ordered In0.5Ga0.5P0.25As0.75 (R3m), at 1 GPa | r2SCAN (remark: without LO-TO splitting) | highest Γ-point phonon frequency 333 cm^-1
RhCoBaGe2 (I-4m2) | PBEsol (remark: without LO-TO splitting) | highest Γ-point phonon frequency 289 cm^-1
antifluorite Li2Te (Fm-3m), -1% biaxial strain in the (001) plane | LC-ωPBE (remark: without LO-TO splitting) | highest Γ-point phonon frequency 329 cm^-1
Co2LiSi (Fm-3m) | MACE-MPA-0 (machine-learned potential) (remark: without LO-TO splitting) | highest Γ-point phonon frequency 467 cm^-1
CaSr2S3 (P-3m1) | r2SCAN (remark: without LO-TO splitting) | highest Γ-point phonon frequency 293 cm^-1
Ru2VTiSi4 (P4/mmm), on the lattice of TiVNi2Si4 | PBEsol (remark: without LO-TO splitting) | highest Γ-point phonon frequency 451 cm^-1
SnSrBa2Se3S (Pm) | PET-MAD-S 1.6 (machine-learned potential) (remark: without LO-TO splitting) | highest Γ-point phonon frequency 204 cm^-1
tetragonal ZrOS (P4/nmm) | PET-OMAD-S (machine-learned potential) (remark: without LO-TO splitting) | highest Γ-point phonon frequency 567 cm^-1